DFT results

formula & case & functional & remark & result \\
\hline
gaseous Ir(C6H10)(C5H5) (C6H10 has SMILES C=CCCC=C) & from the crystal with space group Pc, 2 formula units per primitive cell, hypothetical packing copied from the Co analogue, an ordered model of a disordered crystal & rev-vdW-DF2 & - & molecular dipole moment 1.08 D; mean bond length ⟨d(Ir–C)⟩ 2.200 Å \\
gaseous Si(NMe2)3(OiPr) & name: tris(dimethylamino)(isopropoxy)silane & ωB97M-V without VV10//ωB97X-D3(BJ) & - & molecular dipole moment 0.98 D \\
gaseous TeCl(NEt2) & - & PBE0-D3(BJ) & - & dipole moment μ 2.93 D; HOMO energy, E$_{HOMO}$ -6.15 eV; computed HOMO/LUMO gap, ΔE$_H$-L 4.28 eV; ZPVE 368.0 kJ mol⁻¹; S⦵(298 K) 423 J/(mol K); wavenumber of the strongest IR-active mode in the harmonic approximation 3132 cm⁻¹ \\
gaseous TaEtCl2 & name: dichloro(ethyl)tantalum & ωB97M-V without VV10//ωB97X-D3(BJ) & a ground state's spin is unsure & molecular dipole moment 0.87 D \\
gaseous W(NtBu)2F2 & - & PBE0-D3(BJ) & - & dipole moment μ 2.99 D; HOMO energy, E$_{HOMO}$ -7.11 eV; computed HOMO/LUMO gap, ΔE$_H$-L 6.05 eV; ZPVE 677.8 kJ mol⁻¹; S⦵(298 K) 550 J/(mol K); wavenumber of the strongest IR-active mode in the harmonic approximation 1308 cm⁻¹ \\
gaseous GaCl3(NHMe2) & - & PBE0-D3(BJ) & - & dipole moment μ 6.51 D; HOMO energy, E$_{HOMO}$ -8.54 eV; computed HOMO/LUMO gap, ΔE$_H$-L 7.73 eV; ZPVE 263.7 kJ mol⁻¹; S⦵(298 K) 432 J/(mol K); wavenumber of the strongest IR-active mode in the harmonic approximation 416 cm⁻¹ \\
gaseous Al(C7H9N)Cl3 (C7H9N has SMILES Cc1cncc(C)c1) & from the crystal with space group P-1, 2 formula units per primitive cell, hypothetical packing copied from the Ga analogue & rev-vdW-DF2 & - & molecular dipole moment 10.18 D; mean bond length ⟨d(Al–Cl)⟩ 2.129 Å; mean bond length ⟨d(Al–N)⟩ 1.982 Å \\
gaseous MeOCH2CH2OMe & name: 1,2-dimethoxyethane & ωB97M-V without VV10//ωB97X-D3(BJ) & - & molecular dipole moment 0.00 D; mean static electronic polarizability volume α′ 9.59 Å3 \\
gaseous triplet RuH(NH2)Cl4 & - & ωB97X-D3(BJ) & spin-contaminated; a species has a lower, rearranged form; a species is a high-lying triplet, not what would really form & molecular dipole moment 2.68 D \\
an isolated pair of neutral Cl and Hf atoms & lowest electronic state found, positive if the Hf end is positive & scalar-relativistic r²SCAN & - & μ(R = 0.7 Å) -1.10 D; μ(R = 0.8 Å) -0.43 D; μ(R = 0.9 Å) 0.44 D; μ(R = 1 Å) 0.38 D; μ(R = 1.1 Å) -1.62 D; μ(R = 1.2 Å) -1.01 D \\
gaseous CH3C(O)CHCCH2 & - & PBE0-D3(BJ) & - & permanent dipole moment 3.70 D; HOMO eigenvalue -7.28 eV; computed energy gap between the HOMO and LUMO 5.81 eV; zero-point vibrational energy 245.6 kJ mol⁻¹; standard absolute entropy, 298 K 337 J/(mol K) \\
gaseous FeF(CO) & name: carbonylfluoroiron & ωB97M-V without VV10//ωB97X-D3(BJ) & - & molecular dipole moment 2.83 D \\
gaseous Zr(C15H27NSi)(C5H5)(Me) (C15H27NSi has SMILES Cc1c(C)c(C)[c-]([Si](C)(C)[N-]C(C)(C)C)c1C) & from the crystal with space group Pna21, 4 formula units per primitive cell, an ordered model of a disordered crystal & rev-vdW-DF2 & - & molecular dipole moment 1.69 D; mean bond length ⟨d(Zr–N)⟩ 2.151 Å; mean bond length ⟨d(Zr–C)⟩ 2.531 Å \\
gaseous GeCl3(dmae) & dmae: 2-dimethylaminoethoxo & PBE0-D3(BJ) & - & dipole moment μ 7.07 D; HOMO energy, E$_{HOMO}$ -8.16 eV; computed HOMO/LUMO gap, ΔE$_H$-L 6.51 eV; ZPVE 396.9 kJ mol⁻¹; S⦵(298 K) 471 J/(mol K); wavenumber of the strongest IR-active mode in the harmonic approximation 1145 cm⁻¹ \\
gaseous Ir(EtCp)(CO) & - & ωB97X-D3(BJ) & - & molecular dipole moment 3.22 D \\
gaseous MoO3 & - & PBE0-D3(BJ) & - & permanent dipole moment 4.78 D; HOMO eigenvalue -9.13 eV; computed energy gap between the HOMO and LUMO 4.44 eV; zero-point vibrational energy 23.6 kJ mol⁻¹; standard absolute entropy, 298 K 284 J/(mol K) \\